1. amorphous In-Ga-Zn oxide (In:Ga:Zn = 3:2:1), In atom (neighbours O at 2.11, 2.14, 2.18, 2.20, 2.29 and 2.36 Å; nearest metal Ga at 2.96 Å), defect-free, quenched sample 5: r²SCAN (remark: not checked against measurements; a learned potential made the glass) initial-state In 1s core-level binding energy shift relative to the In average in the defect-free film 0.09 eV
2. amorphous ternary oxide containing gallium and zinc in a mole ratio of 1 to 2, O atom (neighbours Zn at 1.92 Å (which has 3 O), Zn at 1.98 Å (4 O), Zn at 1.99 Å (4 O), Zn at 2.04 Å (4 O)), defect-free, quenched sample 7, 1 eV broadening, energy scale calibrated to ZnO's measured peak: r2SCAN with a full core hole (remark: not checked against measurements; a learned potential made the glass) O K-edge absorption intensity at the top of peak 1 of 3 (as a cross section) 1.29 Mb, oxygen K-edge photoabsorption cross section at peak 2 of 3 0.55 Mb, maximum cross-section of the 3rd of 3 peaks in the O K-edge absorption spectrum 0.57 Mb
3. monoclinic HfO2 [P2_1/c, no. 14], Ta at the Hf position complexed with N at the O position, in its lowest form at each charge: HSE (remark: not checked against measurements) defect relaxation volume for q = 0 -2.4 Å³, strain derivative of the formation energy in charge state 0 under tensile biaxial strain in the (001) plane 62 meV/%, strain derivative of the defect formation energy under uniaxial tension along [100], charge state 0 16 meV/%
4. bare hexagonal La2O3(0001) surface, surface O atom (bonded to 4 La; 0.6 Å below the adsorbate-free surface's top heavy atom) beside intact adsorbed pyridine, coverage 0.83 per nm²: PBEsol ΔSCF on r2SCAN+rVV10 geometries (remark: its lab check passed, but had no case like this; a little less sure, as it converged slowly) EB(O 1s) (adsorbate-free surface E_vac = 0, calibrated to one experimental line) 533.27 eV